Computed values

We ran RPBE//r²SCAN+rVV10 on a full inhibitor layer of HCOOH (bound by HCOOH → CHO2* + ½ H2) on Mo(110) (clean surface) (surface cell area 1.54 nm², 7.2 molecules nm⁻²) (remark: r2SCAN+rVV10 missed its lab check on layers' densities and losses; the full layer is bonded otherwise than a lone molecule) and found that its average energy change of the reaction per molecule is -1.12 eV and its reaction energy of putting back the most weakly held molecule is -0.71 eV.